DFT results

r2SCAN gives Ba$_{3}$MgRuIrO$_{9}$ (P$\bar{3}$m1) an energy above the convex hull of 3 meV per atom, a cohesive energy (E$_{coh}$) of 5.36 eV per atom, a theoretical density of 7.07 g/cm3 and a ΔH$_{f}$ (incl. SOC) of -2.251 eV per atom.
r²SCAN+SOC predicts that selenium(II) iodide (Fd$\bar{3}$m) has a valence-band spin splitting of 0.00 meV, a k-linear spin-splitting coefficient of the valence band of 0.00 eV Å, a spin splitting Δ$_{CB}$ of 0.00 meV and a SOC-induced spin-splitting parameter α (conduction band) of 0.00 eV Å.
r²SCAN+U gives NaNpVCl$_{6}$ (P$\bar{3}$1c) a local magnetic moment on Np of 3.71 μB and a local magnetic moment on V of 2.50 μB.
r²SCAN+rVV10 shifted to the HSE06 gap gives Cs2RbSr2Cl7 (I4/mmm) a refractive index in the long-wavelength limit of 1.58, an optical dielectric constant of 2.50, an index of refraction at 589 nm of 1.60, a zero-frequency electronic birefringence Δn(0) of 0.006, a birefringence at 589 nm of 0.006 and an Abbe number (ν$_{d}$) of 47.
r2SCAN gives SrNiAgGe (P4/nmm) an elastic constant C$_{11}$ of 86.1 GPa, an elastic constant C$_{12}$ of 25.3 GPa, an elastic constant C$_{13}$ of 41.7 GPa, an elastic constant C$_{33}$ of 64.1 GPa, an elastic constant C$_{44}$ of 9.8 GPa and an elastic constant C$_{66}$ of 26.5 GPa.
r²SCAN+rVV10 shifted to the HSE06 gap gives CsAgHfS$_{3}$ (P2$_{1}$/m) a calculated excess of the optical onset over the energy gap of 0.71 eV, a direct-transition absorption onset at α = 10 × 10⁴ cm⁻¹ of 3.31 eV, a direct absorption coefficient at 589 nm of 0.38 per μm and an ideal solar cell efficiency for a 0.5 μm thick absorber with direct absorption only of 12.3 %.
r²SCAN+rVV10 gives CsNa$_{2}$CuS$_{2}$ (I4/mmm) a m$_{e}$* of 0.37 m_e.
r2SCAN predicts that Y$_{2}$RhSe (Cmcm) has a main component V$_{zz}$ of the EFG tensor at Rh of 2.97 ×10²¹ V/m², a Rh quadrupolar asymmetry parameter η$_{Q}$ of 0.27, a main component V$_{zz}$ of the EFG tensor at Se of 2.60 ×10²¹ V/m² and a Se quadrupolar asymmetry parameter η$_{Q}$ of 0.58.
r²SCAN+rVV10 shifted to the HSE06 gap predicts that Cs$_{3}$Ba$_{2}$NpSe$_{6}$ (C2/m) has a refractive index in the long-wavelength limit of 2.28, an optical dielectric constant of 5.21, an index of refraction at 589 nm of 2.67, a zero-frequency electronic birefringence Δn(0) of 0.077, a birefringence at 589 nm of 0.438 and a direct-transition absorption onset at α = 1 × 10⁴ cm⁻¹ of 1.62 eV.
r²SCAN+rVV10 gives C$_{7}$H$_{8}$CuIN$_{2}$O$_{2}$ (P$\bar{1}$) a hole effective mass along a of 4.0 m_e and a hole mass m$_{h}$ at 5° off the b-axis of 14 m_e.
r2SCAN gives Mg$_{3}$ZrRh$_{4}$ (P4/mmm) a mean Bader basin volume V$_{Bader}$ of Mg of 5.2 Å^3, a mean Bader basin volume V$_{Bader}$ of Zr of 12.7 Å^3 and a mean Bader basin volume V$_{Bader}$ of Rh of 23.8 Å^3.
r2SCAN predicts that Nb3AsN (Cmcm) has a cell volume per atom of 15 A^3/atom.
r²SCAN+rVV10 predicts that K$_{2}$Na$_{2}$HgP$_{2}$ (R$\bar{3}$m) has a calculated electronic band gap of 1.3 eV.
r²SCAN shifted to the HSE06 gap predicts that Na$_{2}$Li$_{2}$P$_{2}$S$_{6}$ (C2/m) has a direct-transition absorption onset at α = 1 × 10⁴ cm⁻¹ of 4.27 eV, a calculated excess of the optical onset over the energy gap of 0.58 eV, a direct-transition absorption onset at α = 10 × 10⁴ cm⁻¹ of 4.57 eV, a direct absorption coefficient at 589 nm of 0.00 per μm and an ideal solar cell efficiency for a 0.5 μm thick absorber with direct absorption only of 0.0 %.
r²SCAN+rVV10 gives C12H18Cu4I4N4 (P-1) an effective hole mass for density of states calculations of 4.9 m_e, a valence-band effective DOS at 300 K of 2.7e+20 cm⁻³ and an energy separation ΔE to the next valence band of 0.07 eV.
r2SCAN gives Sc2Ti4Al3C3 (C2/c) a mean atoms-in-molecules (AIM) charge on Sc of 1.63 e, a mean atoms-in-molecules (AIM) charge on Ti of 1.44 e, a mean atoms-in-molecules (AIM) charge on Al of -0.94 e and a mean atoms-in-molecules (AIM) charge on C of -2.07 e.
r2SCAN gives Sc$_{4}$GeSe$_{2}$ (Cmcm) a ΔH$_{f}$ of -1.3 eV per atom.
r²SCAN+U predicts that Li4PuO4 (C2/m) has a magnetic moment of 0.0 μB per atom.
r²SCAN+SOC predicts that SrCrRuP$_{2}$ (I$\bar{4}$m2) has a magnetic anisotropy constant K of 0.91 MJ/m³ and an E$_{MAE}$ of 0.53 meV per magnetic atom.
r²SCAN+rVV10 predicts that PbSe$_{3}$ (Pnma) has a solar absorptance of an opaque sample of 63 %, a daylight transmittance of a 10 nm film of 35 %, a hyperbolic bandwidth of 0.00 eV and an average interband dielectric loss factor ε″ over the 800–2500 nm band of 5.8.
r2SCAN gives MnZn$_{2}$Ga (I4/mmm) a n(Mn 3d) per atom summed over filled states of 5.8, a Mn 3d-band center vs. E$_{F}$ (occupied states) of -2.78 eV, a n(Zn 3d) per atom summed over filled states of 10, a Zn 3d-band center vs. E$_{F}$ (occupied states) of -7.66 eV, a n(Ga 4s) per atom summed over filled states of 1.5 and a Ga 4s-band center vs. E$_{F}$ (occupied states) of -6.87 eV.
r²SCAN+U predicts that rubidium iron diphosphate (P2$_{1}$/c) has a B/G of 1.53, a longitudinal speed of sound of 5.70 km s⁻¹, a transverse speed of sound of 3.37 km s⁻¹, a Debye-averaged speed of sound of 3.73 km s⁻¹, a characteristic Debye temperature Θ of 464 K and a glass limit of κ$_{lat}$ of 1.2 W/(m·K).
r2SCAN gives Ca$_{2}$SnGeN$_{4}$ (Pmn2$_{1}$) a mean atoms-in-molecules (AIM) charge on Ca of 1.48 e, a mean atoms-in-molecules (AIM) charge on Sn of 1.93 e, a mean atoms-in-molecules (AIM) charge on Ge of 2.01 e and a mean atoms-in-molecules (AIM) charge on N of -1.72 e.
r2SCAN gives ZnAl2 (P-3m1) a bulk modulus B$_{0}$ of 91 GPa.
r²SCAN+U gives Bi2MnTiO6 (Pm) a first-neighbor distance r(Ti–O) of 1.77 Å, a first-neighbor distance r(Mn–O) of 1.99 Å and a first-neighbor distance r(Bi–O) of 2.13 Å.
HSE06 predicts that W$_{2}$MoTe$_{4}$Se$_{2}$ (P3m1) has a calculated smallest direct band-gap energy E$_{g}$,dir of 0.74 eV, a calculated E$_{g}$^SOC of 0.41 eV and a calculated lowest direct energy gap with spin–orbit effects of 0.41 eV.
r²SCAN+rVV10 predicts that C$_{5}$H$_{9}$N$_{2}$O$_{8}$Sm (C222$_{1}$) has a first-neighbor distance r(N–H) of 1.02 Å, a first-neighbor distance r(H–C) of 1.09 Å, a first-neighbor distance r(C–O) of 1.25 Å and a first-neighbor distance r(Sm–O) of 2.34 Å.
r²SCAN+rVV10 gives Tl$_{2}$Pb(SeO$_{4}$)$_{2}$ (R$\bar{3}$m) a hole effective mass m$_{h}$* in the (001) plane of 2.5 m_e and an effective hole mass along the crystallographic c axis of 3.8 m_e.
r2SCAN predicts that Ti$_{4}$IrZn$_{3}$ (P4/mmm) (remark: metallic, and in good metals electrons carry most of the heat) has a B/G of 2.76, a longitudinal speed of sound of 5.20 km s⁻¹, a transverse speed of sound of 2.57 km s⁻¹, a Debye-averaged speed of sound of 2.88 km s⁻¹, a characteristic Debye temperature Θ of 347 K and a glass limit of κ$_{lat}$ of 0.94 W/(m·K).
HSE06 gives prilocaine (P$\bar{1}$) a calculated electronic band gap of 5.3 eV.
r2SCAN gives Ca2LaNi6Zn9 (P6/mmm) a n(La 5d) per atom summed over filled states of 2.9, a La 5d-band center vs. E$_{F}$ (occupied states) of -3.12 eV, a n(La 4f) per atom summed over filled states of 0.3, a La 4f-band center vs. E$_{F}$ (occupied states) of -2.04 eV, a n(Ni 3d) per atom summed over filled states of 9.0 and a Ni 3d-band center vs. E$_{F}$ (occupied states) of -1.92 eV.
r²SCAN+rVV10 gives CsZnPuSe$_{3}$ (Cmcm) a m$_{e}$* of 4.30 m_e.